Calculated properties

HISS predicts that Se on C's site in C [Fd-3m] (net spin 0 μB at charge 0 and 1 μB at charge -1, in a metastable form at charge 0) (remark: such barriers missed their lab check, and real ones can be far lower) has a classical thermal barrier for electron capture from the 1D configuration-coordinate model, starting charge state 0 of 0.01 eV and an E_b (Marcus), electron capture, q = 0 of 0.02 eV. HISS predicts that an O dopant on a F site (O(F)) in cubic CaF2 (total magnetic moment 1 μB for q = +2 and 0 μB for q = +1) (remark: such barriers missed their lab check, and real ones can be far lower) has an E_b,p (classical, CC diagram, q = +1 before capture) of 0.06 eV and an E_b (Marcus), hole capture, q = +1 of 0.07 eV. DD-r2SCAN gives an Ir dopant on an Al site (Ir(Al)) in AlN (total magnetic moment 0 μB for q = +2 and 1 μB for q = +1) (remark: such barriers missed their lab check, and real ones can be far lower) an E_b,p (classical, CC diagram, q = +1 before capture) of 0.54 eV and an E_b (Marcus), hole capture, q = +1 of 0.44 eV. HISS gives the Al-vacancy pair (Al(Ga)–Vac(O)) in β-Ga2O3 (6 O around the Ga site (mean 2.00 Å) and 4 Ga around the O site (mean 2.01 Å), M = 0 μ_B for charge +2, 1 μ_B for charge +1, charge +1 in its metastable form) (remark: one charge is never the lowest (negative U); it has rearranged away from the named sites; the pair isn't bound at some charges; from an extrapolated curve; such barriers missed their lab check, and real ones can be far lower) a classical thermal barrier for electron capture from the 1D configuration-coordinate model, starting charge state +2 of 0.03 eV and an E_b (Marcus), electron capture, q = +2 of 0.05 eV. HSE06 predicts that the C-La pair (C(O)–La(Hf)) in m-HfO2 (O site with 4 Hf ligands, mean bond length 2.20 Å, net spin moment 0 μB when the charge is -1 and 1 μB when it is -2, metastable geometry at charge -2) (remark: a lower electronic state was found; from an extrapolated curve; such barriers missed their lab check, and real ones can be far lower) has a classical thermal barrier for electron capture from the 1D configuration-coordinate model, starting charge state -1 of 0.13 eV and an E_b (Marcus), electron capture, q = -1 of 0.03 eV. r2SCAN gives the Fe-F pair (Fe(Ga)–F(i)) in GaN (total magnetic moment 4 μB for q = 0 and 5 μB for q = -1) (remark: the same atoms are lower as another defect; such barriers missed their lab check, and real ones can be far lower) a classical thermal barrier for electron capture from the 1D configuration-coordinate model, starting charge state 0 of 0.20 eV, an E_b (Marcus), electron capture, q = 0 of 0.25 eV and an E_b (Marcus), hole capture, q = -1 of 0.06 eV. HISS gives a Mn dopant on a Ti site (Mn(Ti)) in rutile (TiO2) (total magnetic moment 3 μB for q = 0 and 4 μB for q = -1) (remark: depends on the cell's size; the host also self-traps holes; such barriers missed their lab check, and real ones can be far lower) an E_b,p (classical, CC diagram, q = -1 before capture) of 0.06 eV and an E_b (Marcus), hole capture, q = -1 of 0.05 eV. HISS predicts that the B-vacancy pair (B(C)–Vac(Si)) in 4H-SiC (hk pair with h on the Si sublattice and k on the C sublattice, net magnetic moment 0 μB when the charge is +3 and 1 μB when it is +2) (remark: it has rearranged away from the named sites; the spin is unsure; may be a broken-symmetry spin state; one charge is never the lowest (negative U); such barriers missed their lab check, and real ones can be far lower) has an E_b,p (classical, CC diagram, q = +2 before capture) of 0.21 eV and an E_b (Marcus), hole capture, q = +2 of 0.24 eV. HISS predicts that Pt on Al's site in α-Al2O3 [R-3c] (net spin 1 μB at charge +2 and 0 μB at charge +1) (remark: such barriers missed their lab check, and real ones can be far lower) has an E_b,p (classical, CC diagram, q = +1 before capture) of 0.11 eV and an E_b (Marcus), hole capture, q = +1 of 0.12 eV. HSE06 gives an Au dopant on a Zr site (Au(Zr)) in monoclinic ZrO2 [P21/c, #14] (total magnetic moment 1 μB for q = 0 and 0 μB for q = -1) (remark: one charge is never the lowest (negative U); the host also self-traps holes; from an extrapolated curve; such barriers missed their lab check, and real ones can be far lower) an E_b,p (classical, CC diagram, q = -1 before capture) of 0.00 eV and an E_b (Marcus), hole capture, q = -1 of 0.01 eV. HSE06 predicts that a Cu dopant on a Hf site (Cu(Hf)) in zircon-type HfSiO4 (total magnetic moment 4 μB for q = +1 and 3 μB for q = 0) (remark: the same atoms are lower as another defect; the spin is unsure; the carrier changes its orbital on the way; a real capture probably passes through an excited state; from an extrapolated curve; such barriers missed their lab check, and real ones can be far lower) has an E_b,p (classical, CC diagram, q = 0 before capture) of 0.10 eV and an E_b (Marcus), hole capture, q = 0 of 0.09 eV. HISS gives a Ge dopant on a Cd site (Ge(Cd)) in CdTe (total magnetic moment 1 μB for q = +1 and 0 μB for q = 0) (remark: from an extrapolated curve; such barriers missed their lab check, and real ones can be far lower) a classical thermal barrier for electron capture from the 1D configuration-coordinate model, starting charge state +1 of 0.30 eV. HSE06 predicts that Zn on In's site next to interstitial H in bixbyite In2O3 [Ia-3] (on the In site with 6 O neighbours at a mean 2.19 Å, net spin 1 μB at charge +1 and 0 μB at charge 0, in a metastable form at charge +1) (remark: the host also self-traps holes; from an extrapolated curve; such barriers missed their lab check, and real ones can be far lower) has an E_b,p (classical, CC diagram, q = 0 before capture) of 0.02 eV and an E_b (Marcus), hole capture, q = 0 of 0.03 eV. HSE06 predicts that S on O's site in HfZrO4 [Pc] (on the O site with 2 Hf + 1 Zr neighbours at a mean 2.11 Å, net spin 1 μB at charge +3 and 0 μB at charge +2, in a metastable form at charge +3) (remark: one charge is never the lowest (negative U); the host also self-traps holes; such barriers missed their lab check, and real ones can be far lower) has an E_b,p (classical, CC diagram, q = +2 before capture) of 0.07 eV and an E_b (Marcus), hole capture, q = +2 of 0.09 eV. DD-r2SCAN gives the C-F pair (C(Si)–F(O)) in alpha-quartz SiO2 (total magnetic moment 0 μB for q = +1 and 1 μB for q = 0, metastable configuration at q = 0) (remark: such barriers missed their lab check, and real ones can be far lower) an E_b,p (classical, CC diagram, q = 0 before capture) of 2.01 eV and an E_b (Marcus), hole capture, q = 0 of 1.80 eV. HSE06 gives the H interstitial (H(i)) in zinc-blende BN (total magnetic moment 0 μB for q = +1 and 1 μB for q = 0) (remark: from an extrapolated curve; such barriers missed their lab check, and real ones can be far lower) a classical thermal barrier for electron capture from the 1D configuration-coordinate model, starting charge state +1 of 0.31 eV. HSE06 predicts that a Co dopant on an Y site (Co(Y)) in bixbyite Y2O3 (Y site with 6 O ligands, mean bond length 2.28 Å, net spin moment 6 μB when the charge is +2 and 5 μB when it is +1, metastable geometry at charge +1) (remark: the same atoms are lower as another defect; the spin is unsure; a lower electronic state was found; the carrier changes its orbital on the way; the host also self-traps holes; from an extrapolated curve; such barriers missed their lab check, and real ones can be far lower) has an E_b,p (classical, CC diagram, q = +1 before capture) of 0.04 eV. HISS predicts that a Hf dopant on a Mg site (Hf(Mg)) in MgO (total magnetic moment 1 μB for q = +1 and 2 μB for q = 0) (remark: the carrier changes its orbital on the way; from an extrapolated curve; such barriers missed their lab check, and real ones can be far lower) has a classical thermal barrier for electron capture from the 1D configuration-coordinate model, starting charge state +1 of 0.07 eV and an E_b (Marcus), electron capture, q = +1 of 0.07 eV. HSE06 gives the Ti-H pair (Ti(Si)–H(i)) in beta-Si3N4 (total magnetic moment 1 μB for q = 0 and 0 μB for q = -1, metastable configuration at q = 0) (remark: a lower electronic state was found; one vibration describes it poorly; such barriers missed their lab check, and real ones can be far lower) a classical thermal barrier for electron capture from the 1D configuration-coordinate model, starting charge state 0 of 0.03 eV. DD-r2SCAN predicts that Sb on Al's site in rhombohedral LaAlO3 [R-3c] (net spin 0 μB at charge +2 and 1 μB at charge +1) (remark: one charge is never the lowest (negative U); from an extrapolated curve; such barriers missed their lab check, and real ones can be far lower) has a classical thermal barrier for electron capture from the 1D configuration-coordinate model, starting charge state +2 of 0.19 eV, an E_b (Marcus), electron capture, q = +2 of 0.18 eV and an E_b (Marcus), hole capture, q = +1 of 2.15 eV. HSE06 predicts that Cl on S's site in 2H-WS2 [P63/mmc] (net spin 0 μB at charge +1 and 1 μB at charge 0) (remark: from an extrapolated curve; such barriers missed their lab check, and real ones can be far lower) has a classical thermal barrier for electron capture from the 1D configuration-coordinate model, starting charge state +1 of 0.14 eV. HISS predicts that the Li-N pair (Li(Zn)–N(O)) in InGaZnO4 [P2/m, #10] (ordered cation arrangement, at the O site with 2 Ga and 2 Zn nearest neighbours, mean distance 2.03 Å, net magnetization 2 μB in charge state +2 and 1 μB in charge state +1, metastable structure in charge state +1) (remark: one charge is never the lowest (negative U); one vibration describes it poorly; such barriers missed their lab check, and real ones can be far lower) has a classical thermal barrier for electron capture from the 1D configuration-coordinate model, starting charge state +2 of 0.08 eV, an E_b (Marcus), electron capture, q = +2 of 0.05 eV, an E_b,p (classical, CC diagram, q = +1 before capture) of 0.01 eV and an E_b (Marcus), hole capture, q = +1 of 0.00 eV. DD-r2SCAN predicts that a Sn dopant on a Zn site (Sn(Zn)) in ZnO (total magnetic moment 0 μB for q = +2 and 1 μB for q = +1) (remark: from an extrapolated curve; such barriers missed their lab check, and real ones can be far lower) has a classical thermal barrier for electron capture from the 1D configuration-coordinate model, starting charge state +2 of 0.01 eV and an E_b (Marcus), electron capture, q = +2 of 0.00 eV. HISS predicts that a Ni dopant on a La site (Ni(La)) in hexagonal La2O3 (total magnetic moment 4 μB for q = +1 and 3 μB for q = 0) (remark: the same atoms are lower as another defect; the host also self-traps holes; from an extrapolated curve; such barriers missed their lab check, and real ones can be far lower) has an E_b,p (classical, CC diagram, q = 0 before capture) of 0.00 eV. DD-r2SCAN gives a Cl dopant on an O site (Cl(O)) in cuprite Cu2O (total magnetic moment 1 μB for q = 0 and 0 μB for q = -1, metastable configuration at q = -1) (remark: it has rearranged away from the named sites; one charge is never the lowest (negative U); such barriers missed their lab check, and real ones can be far lower) a classical thermal barrier for electron capture from the 1D configuration-coordinate model, starting charge state 0 of 0.63 eV, an E_b (Marcus), electron capture, q = 0 of 0.20 eV and an E_b (Marcus), hole capture, q = -1 of 1.37 eV. HSE06 gives the As–vacancy pair (As(Ge)–Vac(Ge)) in Ge (total magnetic moment 0 μB for q = -1 and 1 μB for q = -2) (remark: the spin is unsure; depends on the cell's size; from an extrapolated curve; such barriers missed their lab check, and real ones can be far lower) a classical thermal barrier for electron capture from the 1D configuration-coordinate model, starting charge state -1 of 0.21 eV. r2SCAN predicts that a vacancy of Zr in ZrSiO4 [I41/amd] (net spin 1 μB at charge -3 and 0 μB at charge -4) (remark: one charge is never the lowest (negative U); the carrier changes its orbital on the way; from an extrapolated curve; such barriers missed their lab check, and real ones can be far lower) has an E_b,p (classical, CC diagram, q = -4 before capture) of 0.24 eV. DD-r2SCAN predicts that a vacancy of Si next to interstitial H in zinc-blende SiGe [F-43m] (an ordered alloy, net spin 2 μB at charge -1 and 1 μB at charge -2) (remark: the spin is unsure; from an extrapolated curve; such barriers missed their lab check, and real ones can be far lower) has a classical thermal barrier for electron capture from the 1D configuration-coordinate model, starting charge state -1 of 0.02 eV and an E_b,p (classical, CC diagram, q = -2 before capture) of 1.26 eV. r2SCAN predicts that a Sb dopant on a Ga site (Sb(Ga)) in GaP (total magnetic moment 1 μB for q = +1 and 0 μB for q = 0) (remark: such barriers missed their lab check, and real ones can be far lower) has an E_b,p (classical, CC diagram, q = 0 before capture) of 0.81 eV and an E_b (Marcus), hole capture, q = 0 of 0.86 eV.